According to hybrid DFT (HSE06), BaCs2S4Sn2 (010) (C2/m, No. 12) (8.3 Å film) has a calculated minimum direct band gap of 2.084 eV.
At the MS0 level, a neutral niobium-on-aluminum antisite (site 1 of 4) in Al9CoMoNb (P312, No. 149) (36-atom cell) (remark: doubtful) shows a total spin moment per cell of 3.468 μ_B.
According to DFT (r2SCAN), the (001) surface of MgRhIn2 (Cmcm) (16.8 Å film) has a surface energy γ of 1.0 J m-2.
According to DFT (PBEsol), HfTa (Pm-3m, No. 221) has a calculated bandgap of 0.0 eV.
According to DFT (r2SCAN), C3NSi2Ti8 (Cm, No. 8) has a crystal density of 4.630 g/cm3, a mean nearest-neighbor separation of 2.171 Å, a lattice constant a of 10.33 Å, a lattice parameter b of 3.134 Å, a unit-cell edge length c of 10.84 Å and a ∠(a, c) of the conventional cell of 90.09 deg.
According to rVV10, nitrogen-site oxygen in r-BN (1 in 32) (remark: doubtful: the moment doesn't fit the electron count, so bands are partly filled on this k-mesh) has a total spin moment per cell of 0.704 μ_B and a highest spin magnetic moment among all atomic sites of 0.026 μ_B.
According to SCAN, tungsten-site tantalum in F6ScW (Fm-3m, No. 225) (1 in 4) (remark: doubtful: a missing or small moment may come from starting with too little spin, or none) has a density of states N(E) averaged over approximately E_F ± 0.4 eV of 0.917 states/eV per atom.
According to DFT (PBEsol), CdMg3ZnO5 (P1) has an electron band mass of 0.27 m_e.
According to hybrid DFT (HSE06), AsCaOSc (Pmma, No. 51) has a calculated max. energy gap near E_F of 0.473 eV and a calculated energy of the lowest unoccupied state relative to the highest occupied state of 0.473 eV.
At the hybrid DFT (HSE06) level, GaInPt4Y2 (P-3m1, No. 164) shows a calculated bandgap of 0.0 eV.
At the DFT (r2SCAN) level, AsFSrZn (100) (P4/nmm, No. 129) (4.1 Å film) shows an EA of 2.9 eV.
At the SOGGA11-X level, aluminum-site gallium in Al2AsSb (I-42d, No. 122) (5% Ga) shows a calculated max. energy gap near E_F of 3.628 eV and a calculated energy of the lowest unoccupied state relative to the highest occupied state of 3.628 eV.
At the hybrid DFT (HSE06) level, antimony-site germanium (site 3 of 4) in Al2GaIn3Sb6 (Pmm2, No. 25) (1 in 24) (remark: doubtful) shows an energy of substitution of 1.2 eV.
According to MS1, Pd substituting for Mg in geikielite (MgTiO3) (R-3) (1 in 8) has a total spin moment per cell of 2 μ_B and a highest spin magnetic moment among all atomic sites of 1.290 μ_B.
According to PBEsol+U, niobium-site iron in AlNbO6Sr2 (Fm-3m, No. 225) (1 in 4) has a total spin moment per cell of 3 μ_B and a highest spin magnetic moment among all atomic sites of 3.160 μ_B.
At the DFT (r2SCAN) level, Ag2MgS4Ti (I-4, No. 82) shows an enthalpy of formation of -1.0 eV atom⁻¹.
According to DFT (LDA), a neutral H interstitial in SrPdP (P-6m2) (24-atom cell, from the pure elements) (remark: doubtful: it includes the strain energy of another functional's geometry) has a ΔE_f of -0.1 eV.
According to MS-PBEl, neutral boron in an interstitial position in Hf3In3Zr (P6_3/m, No. 176) (28-atom cell) has a density of states N(E) averaged over approximately E_F ± 0.4 eV of 0.684 states/eV per atom.
At the DFT (PBEsol) level, Al substituting for Ga (11-fold site) in CaPd4Ga6 (P-6m2) (16.7% Al) shows a density of states N(E) averaged over approximately E_F ± 0.4 eV of 0.358 states/eV per atom.
According to DFT (r2SCAN), CHf2Mg (11-20) (R-3m, No. 166) (8.1 Å film) has a surface energy γ of 2.2 J m-2.
According to DFT (r2SCAN), a neutral magnesium vacancy in Cd2MgO4Zn (P1, No. 1) (32-atom cell, from the pure elements) has a ΔE_f of 9.0 eV.
According to PET-OMat-S (machine-learned potential), the (100) surface of Fe2NiGa (I4/mmm) (6.9 Å film) has a surface energy γ of 2.0 J m-2.
At the DD-r2SCANH level, the neutral fluorine self-interstitial in cubic CsF3V (30-atom cell) (remark: doubtful) shows a calculated max. energy gap near E_F of 1.778 eV.
At the PBEsol+DMFT level, MoBr2Cl2 (C2/m) shows a highest long-lived on-site d-electron moment in the paramagnetic (PM) phase of 0.765 μ_B, a largest instantaneous d-shell magnetic moment of 1.838 μ_B and a QP mass enhancement of 1.643.